Simulation summary

When K2TlMnCl8 in P-1, no. 2 is calculated with r2SCAN+U+rVV10 shifted to the HSE06 gap, the refractive index for 589 nm light polarised at an angle of 27° to the a-axis is 1.79, the principal refractive index at 589 nm (axis inclined 51° to c) is 1.99 and the principal refractive index at 589 nm (49° from b) is 2.02. When Hf2RhSi2 in P4/mbm is calculated with r2SCAN, the volume-specific absorption cross-section σ_abs/V of a small sphere in H₂O (400–700 nm) is 10 μm²/μm³ and the volume-specific absorption cross-section σ_abs/V of a small sphere in H₂O (700–1350 nm) is 3.5 μm²/μm³. When BaPd2As in I41/amd, no. 141 is calculated with r2SCAN+rVV10, the shear modulus is 17.5 GPa, the E is 48.5 GPa, the Poisson's ratio σ is 0.39, the density is 6.54 g/cm3, the bulk modulus B is 69.2 GPa and the universal elastic anisotropy (AU) is 5.3. When Ir2TiIn in I4/mmm, no. 139 is calculated with r2SCAN, the shear modulus is 103 GPa, the E is 268 GPa, the Poisson's ratio σ is 0.30, the density is 14.5 g/cm3, the bulk modulus B is 229 GPa and the universal elastic anisotropy (AU) is 0.35. We ran r2SCAN+rVV10 shifted to the HSE06 gap on C16H28MnN10O10 in P-1 and found that its refractive index for 589 nm light polarised at an angle of 20° to the a-axis is 1.55, its principal refractive index at 589 nm (47° from b) is 1.65 and its principal refractive index at 589 nm (43° from b) is 1.69. We ran r2SCAN+rVV10 on WO2F2 in Cmcm, no. 63 and found that its me* along b is 0.59 mₑ and its electron effective mass me* along the a direction is 1.2 mₑ. When InSbS2 in R-3m is calculated with r2SCAN+rVV10, the In 5s electron count per atom (filled states) is 0.9, the centre of gravity of the occupied In 5s states with respect to the Fermi energy is -7.10 eV, the In 5p electron count per atom (filled states) is 1.6, the Sb 5s electron count per atom (filled states) is 1.9, the centre of gravity of the occupied Sb 5s states with respect to the Fermi energy is -8.67 eV and the Sb 5p electron count per atom (filled states) is 2.8. When Sr3WO6 in R-3, no. 148 is calculated with r2SCAN, the W 5d electron count per atom (filled states) is 3.0, the occupied W 5d band centre relative to the VBM is -3.66 eV, the O 2p electron count per atom (filled states) is 5.1 and the occupied O 2p band centre relative to the VBM is -1.63 eV. When frohbergite (FeTe2) is calculated with r2SCAN, the effective mass of electrons is 1.40 mₑ. We ran r2SCAN+rVV10 on Na5I4Cl in I4/mmm, no. 139 and found that its hole effective mass in the ab plane is 1.3 mₑ. We ran r2SCAN+U+rVV10 on NH4CuPO4·H2O in Pmn21 and found that its paramagnetic Curie–Weiss temperature is 3.5 K. We ran r2SCAN+U on CsKNpCl6 in P-31c, no. 163 and found that its formation energy is -2.21 eV/atom. When NpO(SO4) in C2/c, no. 15 is calculated with r2SCAN+U, the maximum local spin magnetic moment μ_spin within a sphere is 2.50 Bohr magnetons, the splitting between spin-up and spin-down bands averaged over the top 1 eV of filled states is 0.034 eV, the avg. spin splitting (CBM to CBM + 1 eV) is 0.022 eV and the ΔE (lowest non-altermagnetic order minus lowest altermagnetic order) is 0.1 meV per magnetic atom. We ran r2SCAN+rVV10 on Ca2Sc2Bi2As in I4/mmm, no. 139 and found that its average interband dielectric loss factor ε″ over the 800–2500 nm band is 8.1. We ran r2SCAN on Au8Ga2Si in C2/m, no. 12 and found that its formation energy is -0.03 eV/atom. We ran r2SCAN on Na2Si3O7 in C2/c, no. 15 and found that its Si 3p electron count per atom (filled states) is 0.9, its occupied Si 3p band centre relative to the VBM is -5.04 eV, its O 2p electron count per atom (filled states) is 5.2 and its occupied O 2p band centre relative to the VBM is -2.83 eV.